Calculated properties

rev-vdW-DF2 run on transition state of nitrogen in-diffusion at the aluminum-terminated Al3Ta(110) surface, N coverage 4.3 nm⁻² (3 per cell), least strongly bound atom between its lowest-energy surface and subsurface (depth ≤ 2.15 Å) sites, others stay on the surface finished: lower transverse-mode frequency of nitrogen in the rigid-lattice approximation = 418 cm^-1, ν_⊥(N) (higher of two modes perpendicular to the path, fixed host) = 621 cm^-1
rev-vdW-DF2 run on transition state of nitrogen in-diffusion at the Al–Ru-terminated RuAl(110) surface, N coverage 5.3 nm⁻² (4 per cell), least strongly bound atom between its lowest-energy surface and subsurface (depth ≤ 2.15 Å) sites, others stay on the surface finished: lower transverse-mode frequency of nitrogen in the rigid-lattice approximation = 476 cm^-1, ν_⊥(N) (higher of two modes perpendicular to the path, fixed host) = 726 cm^-1
r2SCAN run on one nitrogen atom introduced into the amorphous TiN structure, most stable position in a single cell, titanium neighbors at 1.89, 1.96, 1.98 and 1.98 Å (remark: a learned potential made the glass) finished: frequency of the lowest of three localized N vibrations with the host held fixed = 377 cm^-1, intermediate of the three vibrational eigenfrequencies of the N atom in a static host = 648 cm^-1, frequency of the highest of three localized N vibrations with the host held fixed = 713 cm^-1
rev-vdW-DF2 run on transition state of nitrogen in-diffusion at the silicon-terminated NbSi2(10-12) surface, 9.8 atoms of N per nm² adsorbed (10 per cell), weakest-bound atom between its most favourable site at most 2.15 Å below the surface and its most favourable site 2.15–4.3 Å below, the others remaining on the surface (remark: the layer reconstructs the surface, and other reconstructions may be lower) finished: lower transverse-mode frequency of nitrogen in the rigid-lattice approximation = 470 cm^-1, ν_⊥(N) (higher of two modes perpendicular to the path, fixed host) = 649 cm^-1